Q: What does r²SCAN give for the (10$\bar{1}$0) facet of Ru?
A: The workfunction is 4.77 eV.
When it is measured, the work function is 4.6 eV (single crystal, (10-10) face, recommended from several methods).

Q: What does r²SCAN give for the (11$\bar{2}$3) facet of W$_{5}$N$_{6}$ (P6$_{3}$/mcm, No. 193)?
A: The workfunction is 4.21 eV.

Q: What does r²SCAN give for the (310) facet of InMg$_{3}$N (Pm$\bar{3}$m, No. 221)?
A: The workfunction is 3.58 eV.

Q: What does r²SCAN give for the (102) facet of anti-ThCr2Si2-type BiGd$_{2}$O$_{2}$?
A: The workfunction is 3.62 eV.

Task: estimate the r²SCAN result for the (001) facet of TaZrC$_{2}$ (I4$_{1}$/amd, No. 141).
Answer: workfunction 3.39 eV

Q: What does r2SCAN+rVV10 give for the (170) facet of Cu$_{2}$LaSb$_{2}$ (Cmcm, No. 63)?
A: The workfunction is 4.03 eV.

Q: What does r²SCAN give for the (11$\bar{2}$1) facet of GaCo$_{3}$Ge$_{2}$ (P6/mmm, No. 191)?
A: The workfunction is 4.70 eV.

Task: estimate the r²SCAN result for the (411) surface of Tc8Rh (I4/mmm).
Answer: workfunction 4.47 eV

Task: estimate the r2SCAN+rVV10 result for the (11$\bar{2}$) facet of Bi$_{2}$Pd$_{2}$Sr (P2$_{1}$/m, No. 11).
Answer: workfunction 3.99 eV

Q: What does r²SCAN give for the (111) facet of V$_{5}$B$_{6}$ (Cmmm, No. 65)?
A: The workfunction is 4.66 eV.

Task: estimate the r2SCAN+rVV10 result for the (0001) facet of TaBSe (R$\bar{3}$m, No. 166).
Answer: workfunction 4.94 eV

Task: estimate the PBEsol result for the (10$\bar{1}$0) facet of 211 MAX phase AlTi$_{2}$C.
Answer: workfunction 4.09 eV

Task: estimate the r²SCAN result for the (10$\bar{1}$0) facet of GaHf$_{4}$N$_{2}$ (P6$_{3}$/mmc, No. 194).
Answer: workfunction 3.74 eV

Q: What does r²SCAN give for the (131) facet of CuTi$_{2}$Ge$_{4}$ (Cmcm, No. 63)?
A: The workfunction is 4.48 eV.

Q: What does r²SCAN give for the (102) facet of Sn$_{4}$TcTi (I4/mcm, No. 140)?
A: The workfunction is 4.24 eV.

Task: estimate the r²SCAN result for the (31$\bar{1}$) facet of MoYN$_{2}$ (C2/m, No. 12).
Answer: workfunction 2.16 eV

Q: What does r²SCAN give for the (110) surface plane of SnDy3C (Pm-3m, no. 221)?
A: The workfunction is 2.61 eV.

Q: What does PBEsol give for the (130) surface of Hf3GaO (Cmcm)?
A: The workfunction is 3.97 eV.

Q: What does r²SCAN give for the (11$\bar{2}$0) facet of Zn$_{5}$Sr (P6/mmm, No. 191)?
A: The workfunction is 3.66 eV.

Task: estimate the r²SCAN result for the (112) surface of CaAu2 (Imma).
Answer: workfunction 3.75 eV

Q: What does r²SCAN give for the (110) surface of NiPdSi2 (P21/m) (no spin)?
A: The workfunction is 4.65 eV.

Task: estimate the r2SCAN+rVV10 result for the (110) surface of Ta5W4 (I4/mmm).
Answer: workfunction 4.97 eV

Q: What does r²SCAN give for the (11$\bar{2}$1) facet of Mo$_{2}$C (P$\bar{3}$1m, No. 162)?
A: The workfunction is 4.67 eV.
In experiments on Mo2C (phase not stated), the work function is 4.74 eV.

Task: estimate the r²SCAN result for the (001) facet of CdPd$_{3}$Zr$_{2}$ (P4/mmm, No. 123).
Answer: workfunction 3.67 eV

Task: estimate the r²SCAN result for the (170) facet of FeMnB$_{3}$ (Cmcm, No. 63).
Answer: workfunction 4.81 eV

Task: estimate the PBEsol result for the (12-32) surface of Zr2NiAl3 (R-3m) (no spin).
Answer: workfunction 3.97 eV

Task: estimate the r²SCAN result for the (11$\bar{2}$0) facet of Co$_{3}$MnGe$_{2}$ (P$\bar{3}$m1, No. 164).
Answer: workfunction 4.59 eV

Task: estimate the r²SCAN result for the (001) surface of BiPd2O4 (P-1).
Answer: workfunction 4.42 eV

Q: What does r²SCAN give for the (211) facet of Ta$_{4}$GeB (P4/mcc, No. 124)?
A: The workfunction is 4.41 eV.

Q: What does r²SCAN give for the (102) surface of SrMg4Ni (Pmma) (no spin)?
A: The workfunction is 3.10 eV.

Task: estimate the r2SCAN+rVV10 result for the (001) facet of NbTa$_{3}$B (Cmcm, No. 63).
Answer: workfunction 3.77 eV

Q: What does r²SCAN give for the (011) facet of V$_{2}$TiC$_{2}$ (Immm, No. 71)?
A: The workfunction is 3.44 eV.